DFT results

With rev-vdW-DF2//r²SCAN+rVV10, we obtain for the etch step (*N)SiF3 + HCl(g) → *NH + SiClF3(g) (HCl breaking the last Si-N back bond; once the site has reacted with 2 HF) on non-crystalline Si3N4 with surface concentrations [NH2] = 4.3 nm⁻² and [NH] = 4.3 nm⁻² (Si site with initial Si-F bond lengths of 1.57, 1.58 and 1.59 Å and Si-N of 1.68 Å, cleavage of the 1.68 Å bond, 1.16 nm² surface cell) (remark: not checked against measurements; its edge-sharing tetrahedra may be unusually reactive; one patch of a glass that a learned potential made; one site of one small amorphous model; the reference surface relaxed to a lower form; the surface is metastable, as it has a lower form) an energy of the separated products relative to the separated reactants of 0.07 eV and an energy of the adsorbed products relative to the separated reactants of -0.09 eV.